Simulation summary

We ran PBEsol (partly with r²SCAN force constants) + T-matrix and Boltzmann transport on Cr_{Si} in silicon (Si) (neutral charge state, spin moment 2 μ_B, defect density 1×10²⁰ cm⁻³) (remark: the same calculation in r2SCAN missed its lab check; leaves out scattering by the defect's spin or reorientation; from a small supercell, whose images affect the defect strongly) and found that its mean inverse phonon lifetime at 1 THz from the defect mass difference alone is 0.025 ns⁻¹, its mean inverse phonon lifetime at 1.5 THz from the defect mass difference alone is 0.15 ns⁻¹, its mean inverse phonon lifetime at 2 THz from the defect mass difference alone is 0.61 ns⁻¹, its mean inverse phonon lifetime at 3 THz from the defect mass difference alone is 13 ns⁻¹, its mean inverse phonon lifetime at 4 THz from the defect mass difference alone is 30 ns⁻¹ and its mean inverse phonon lifetime at 6 THz from the defect mass difference alone is 18 ns⁻¹.

We ran HSE06 (partly with r²SCAN force constants) + T-matrix and Boltzmann transport on Co_{Ga} in beta-gallium(III) oxide [C2/m, #12] (octahedral Ga site, neutral charge state, defect concentration 1 × 10²⁰ cm⁻³) (remark: the same calculation in r2SCAN missed its lab check; the longest shear waves are probably too slow) and found that its mean inverse phonon lifetime at 1 THz from the defect mass difference alone is 0.0019 ns⁻¹.